DFT results

- Cd3Zn3TeS2Se3 (space group P31m, no. 157), neutral V_Cd, 36-atom cell: PBE mean outward shift of the defect site's first shell of neighbours -0.202 Å, largest shift of a host atom 0.408 Å
- In2SbAs (space group P-4m2), neutral Cu interstitial, 32-atom cell, from the pure elements: r2SCAN+D3(BJ) (remark: doubtful: it includes the strain energy of another functional's geometry) formation energy 1.39 eV
- In3PAs2 (space group Imm2, no. 44): PET-OMAD-S (machine-learned potential) (remark: without LO-TO splitting) highest zone-center phonon 309 cm-1
- MgGeTi2O6 (space group R3, no. 146): SCAN (remark: doubtful: it includes the strain energy of another functional's geometry) energy of mixing from MgTiO3 and GeTiO3 in the R-3 structure 98.58 meV/atom